First-principles data

* near-interfacial arsenic vacancy in the HfO<sub>2</sub>/GaAs(110) system, 0.9 Å into the GaAs from interface 1, the upper (110) face of GaAs against HfO2, at a site bonded to 3 Ga + 1 Hf: HISS (remark: one site in one model; shallow levels aren't counted; includes a wider rearrangement of the stack; the defect moves or rebonds away from this site) thermodynamically stable charge state for E<sub>F</sub> at the GaAs valence band maximum 1 e, equilibrium charge state with E<sub>F</sub> at the conduction band edge of GaAs -3 e
* Ga on As's site near the interface of pseudomorphic Al0.25Ga0.75As on GaAs(001), 0.9 Å into the GaAs from interface 1, at a site bonded to 4 Ga: TASK (remark: one site in one model; shallow levels aren't counted) thermodynamically stable charge state for E<sub>F</sub> at the GaAs valence band maximum 0.00 e, equilibrium charge state with E<sub>F</sub> at the conduction band edge of GaAs -2 e